Calculated properties

A Cl atom (in Cl3Si; bonded to Si; one of 3 alike) of the adsorbed product of the step O-SiMe3* + SiCl4 → O-SiCl3* + SiMe3Cl (earlier: SiMe3(NMe2) binds at O-H and loses NMe2 as HNMe2) on (101) face of alpha-cristobalite SiO2 carrying 4.9 hydroxyls per square nanometre as single silanols (coverage 0.61 per nm²) was studied in r2SCAN+rVV10 (remark: the product may have lower forms), where its length of the Cl–Si bond equals 2.03 Å and its z coordinate relative to the highest non-hydrogen atom of the slab without adsorbate equals 1.8 Å.

A Cl atom (bonded to Si, and to Ru of the surface; one of 2 alike) of intact adsorbed SiHCl3 on RuAl(110) (clean surface) (coverage 1.00 per nm²) was studied in r2SCAN+rVV10 (remark: at best metastable, as a reacted form is lower), where its length of the Cl–Si bond equals 2.05 Å, its adsorbate–surface Cl–Ru bond length equals 2.59 Å and its z coordinate relative to the highest non-hydrogen atom of the slab without adsorbate equals 2.7 Å.

A Cl atom (in C2H6ClSi; bonded to Si) of reacted SiMe2Cl2 (split into C2H6ClSi (on Co) and Cl (on Co and Si)) on bare CoSi2(111), ending in a Si-Co-Si trilayer (coverage 0.91 per nm²) was studied in r2SCAN+rVV10 (remark: other products may be lower), where its length of the Cl–Si bond equals 2.12 Å and its z coordinate relative to the highest non-hydrogen atom of the slab without adsorbate equals 2.7 Å.

A Cl atom (bonded to Si; one of 3 alike) of intact adsorbed Si2Cl6 on hydroxylated m-HfO2(-111) with terminal and bridging OH coverages of 2.3 and 2.3 nm⁻² (coverage 0.76 per nm²) was studied in r2SCAN+rVV10 (remark: partly dissociated, with a bond stretched by over 18%; at best metastable, as a reacted form is lower), where its length of the Cl–Si bond equals 2.04 Å and its z coordinate relative to the highest non-hydrogen atom of the slab without adsorbate equals 3.7 Å.

A Cl atom (bonded to Si, and to Ru of the surface) of intact adsorbed SiMe3Cl on adsorbate-free Ru (0001) facet (coverage 0.99 per nm²) was studied in r2SCAN+rVV10 (remark: at best metastable, as a reacted form is lower), where its length of the Cl–Si bond equals 2.14 Å, its adsorbate–surface Cl–Ru bond length equals 2.54 Å and its z coordinate relative to the highest non-hydrogen atom of the slab without adsorbate equals 2.6 Å.

A Cl atom (bonded to Si of the surface) of reacted TiCl4 (split into Cl3Ti (on Ni and Si) and Cl (on Si)) on bare NiSi(010), in the setting Pnma, whose b is the shortest axis (coverage 0.89 per nm²) was studied in r2SCAN+rVV10 (remark: the thin slab distorts; the surface is metastable, as it has a lower form; other products may be lower), where its adsorbate–surface Cl–Si bond length equals 2.10 Å and its z coordinate relative to the highest non-hydrogen atom of the slab without adsorbate equals 2.0 Å.

A Cl atom (in C3H7Cl2Si; bonded to Si; one of 2 alike) of the adsorbed product of the step N-H* + Si(nPr)Cl3 → N-Si(nPr)Cl2* + HCl on β-Si3N4(0001) with 6.0 NH2 and 6.0 NH per nm² (coverage 0.67 per nm²) was studied in r2SCAN+rVV10 (remark: the product may have lower forms), where its length of the Cl–Si bond equals 2.08 Å and its z coordinate relative to the highest non-hydrogen atom of the slab without adsorbate equals 2.5 Å.

A Cl atom (in Cl3Si; bonded to Si) of reacted SiCl4 (split into Cl3Si (on O and Zr) and Cl (on Zr)) on bare monoclinic ZrO2(-111) (coverage 0.75 per nm²) was studied in r2SCAN+rVV10 (remark: other products may be lower), where its length of the Cl–Si bond equals 2.01 Å and its z coordinate relative to the highest non-hydrogen atom of the slab without adsorbate equals 3.1 Å.

Within r2SCAN+rVV10, a Cl atom (bonded to Si) of intact adsorbed SiH2Cl2 on amorphous Al2O3 with 7.2 F per nm² (coverage 0.90 per nm²) (remark: one small patch, and a learned potential made the glass; the surface is metastable, as it has a lower form) is found to have a length of the Cl–Si bond of 2.03 Å and a z coordinate relative to the highest non-hydrogen atom of the slab without adsorbate of 3.0 Å.